DFT results

PBEsol predicts that the (11-20) surface of Ga2AuBi3 (P6/mmm) (8.2 Å film) has a surface energy of 0.37 J/m².
PBE gives the (110) surface of MoNi4 (I4/m) (4.1 Å film) a density of states within about 0.2 eV of the Fermi level of 1.421 states/eV per atom.
PW91 gives Ge substituting for Ga in In2GaP3 (I-4m2) (under -1% of biaxial strain in the (001) plane (on the ordered crystal's own axes), 1 in 5) (remark: doubtful: it includes the strain energy of another functional's geometry) a substitution energy of 1.55 eV.
PET-OMat-S+D3(BJ) (machine-learned potential) gives an antimony dopant on a selenium site (site 2 of 4) in MoSSe (Pm) (1 out of 8) a substitution energy of 1.48 eV.